Calculated properties

AlBrI2 [Cm], neutral V_Al center, 36-site supercell by rVV10 (remark: doubtful) => total spin moment m_s of the cell 0.282 μB, maximum spin magnetic moment on a single atom 0.037 μB
MnTlAsI6 [P312], neutral Mn_i center, 27-site supercell by LDA => total spin moment m_s of the cell 20 μB, maximum spin magnetic moment on a single atom 4.527 μB
AgNCO [R-3], Fe_Ag center, 1/6 substitution by PBEsol+U => total spin moment m_s of the cell 3 μB, maximum spin magnetic moment on a single atom 3.070 μB
GaSr2BaO4F [I4/mcm], Ge_Ga center, 1/4 substitution by BEEF-vdW => total spin moment m_s of the cell 1.003 μB, maximum spin magnetic moment on a single atom 0.203 μB
Ga2AlN3 [Cc], neutral Ga vacancy (site 1 of 2), 36-atom cell by AM05 => total spin moment m_s of the cell 2.998 μB, maximum spin magnetic moment on a single atom 0.457 μB
HgAg2GeSe2Te2 [C2], Ni_Ag center, 1/8 substitution by r2SCAN (remark: doubtful: the moment doesn't fit the electron count, so bands are partly filled on this k-mesh) => total spin moment m_s of the cell 1.289 μB, maximum spin magnetic moment on a single atom 0.989 μB
4H-SnS2 [P63mc], Ag substituting for Sn, 1 in 8 by PBEsol+D3 (remark: doubtful: the moment doesn't fit the electron count, so bands are partly filled on this k-mesh) => total spin moment m_s of the cell 0.600 μB, maximum spin magnetic moment on a single atom 0.102 μB
L10 NiFe [P4/mmm], Nb substituting for Ni, 1 in 16 by r2SCAN (remark: doubtful) => total spin moment m_s of the cell 53.65 μB